Computed values

crystal, space group, functional, result
orthorhombic Ba4Pd3Ga, "Pmm2, #25", DFT-r2SCAN, Pd–Ga nearest-neighbor distance 2.59 Å; closest Pd–Pd contact distance 2.89 Å; Ba–Pd nearest-neighbor distance 3.22 Å; Ba–Ga nearest-neighbor distance 3.32 Å
monoclinic MgCoAs2O7, "P2_1/c, #14", r2SCAN+U, net magnetization 0.00 μ_B/atom
tetragonal Ir4Zn2SnGe, "P4/mmm, #123", DFT-r2SCAN, g(EF) 0.31 per eV per atom
orthorhombic Sr2PN3, "Cmcm, #63", r2SCAN shifted to the HSE06 gap, index of refraction along a at a wavelength of 589 nm 2.24; refractive index nb at 589 nm 2.18; refractive index at 589 nm for light polarized along c 2.15
triclinic C14H19NO4, "P-1, #2", r2SCAN+rVV10, C–H nearest-neighbor distance 1.08 Å; O–N nearest-neighbor distance 1.25 Å; C–N nearest-neighbor distance 1.30 Å; C–O nearest-neighbor distance 1.36 Å; closest C–C contact distance 1.38 Å
monoclinic Fe2Cr3O12, "P2_1/c, #14", r2SCAN+U, electron band mass 21.00 m_e
orthorhombic TlFe3F9, "Amm2, #38", r2SCAN+U, mean Bader effective charge QB of Tl 0.90 e; mean Bader effective charge QB of Fe 1.99 e; mean Bader effective charge QB of F -0.76 e
monoclinic TiH2Te2, "C2/m, #12", r2SCAN+rVV10, reflectance at a wavelength of 450 nm 27 %; reflectance at a wavelength of 550 nm 28 %; reflectance at a wavelength of 633 nm 20 %; reflectance at a wavelength of 650 nm 20 %